First-principles data

Task: estimate the r2SCAN meta-GGA result for Pd_{Ga} in beta-Ga2O3 (space group #12) (at the 4i position with 6 O nearest neighbours at 2.00 Å on average) (remark: this charge state isn't settled).
Answer: nearest-neighbour distance dNN of Pd (neighbour: O), charge +1 1.99 angstrom, displacement of Pd from the lattice site in charge state +1 0.08 angstrom, nearest-neighbour distance dNN of Pd (neighbour: O), charge 0 2.00 angstrom, displacement of Pd from the lattice site in charge state 0 0.06 angstrom, nearest-neighbour distance dNN of Pd (neighbour: O), charge -1 2.13 angstrom and displacement of Pd from the lattice site in charge state -1 0.03 angstrom

Task: estimate the r²SCAN on r²SCAN+rVV10 geometries result for a C atom (bonded to 3 H and Al; one of 2 alike) of intact adsorbed AlMe2(OiPr) on hydroxylated α-Al2O3(0001) slab carrying 15.3 bridging OH groups per square nanometer of surface (adsorbate coverage of 0.73 per nm²).
Answer: initial-state Bader charge of C (no core hole) -0.70 e, Bader charge on C in the core-hole state, including the charge of the hole -1.34 e, Bader electron gain ΔN of the adsorbate in response to core ionization (overestimates the transferred charge) 0.08 and initial-state ΔBE(C 1s) range across like atoms (max − min) 0.08 eV

Q: What does r²SCAN+rVV10 give for the reaction Si-N + H2O → Si-OH + H-N of one molecule with one Si-N bond in amorphous SiOCN with 11% H (modelled as Si40O40N18C10H14) (at one 1.68 Å bond picked for a low transition state, with the attacked Si bonded to 3 O and 1 N, and the leaving N to 1 H and 2 Si at angles of 118° and 125° to the bond, with the molecule beside it, before it reacts) (remark: the glass is a bond-switching model)?
A: The Bader charge on the attacked Si atom is 3.22 e, the QTAIM charge of the leaving N atom is -2.00 e, the partial charge (Bader) on the molecule's O is -1.29 e and the Bader charge q(H) of the transferred atom is 0.64 e.

Q: What does r²SCAN+rVV10 give for the reaction SiH2Cl2(g) → SiH2Cl* + Cl* (dissociative adsorption) at neighbouring atoms of two dimers in one row (bare Si and bare Si) on H-terminated Si(001)-(2×1) except at the reaction site (lateral cell area of 2.36 nm²)?
A: The difference in zero-point energy between the transition state and the adsorbed state is -0.01 eV, the ZPE correction to the apparent activation barrier, measured from the separated reactants is 0.00 eV, the ΔE_ZPE of adsorption, prior to reaction is 0.01 eV and the change in zero-point energy from the separated reactants to the product is 0.02 eV.